Calculated properties

formula, case, functional, remark, result
Al–Br scission on Al/Sc-terminated Al3Sc(111) (*Al(N(CH3)2)Br → *Al(N(CH3)2) + *Br), -, rev-vdW-DF2, -, "breaking Al-Br bond distance at the TS 3.30 Å; absolute value of the transition-state imaginary frequency, frozen slab 46 cm^-1; net QTAIM charge on the adsorbate in the transition state -0.60 e; ZPE correction to the forward barrier -0.03 eV"
gas-phase dissociative electron attachment e⁻ + MoO(acac)2 → MoO(acac)⁻ + acac, acac: acetylacetonato, r2SCAN-D4//ωB97X-D3(BJ), not checked against measurements, thermodynamic threshold (T = 0 K) 2.94 eV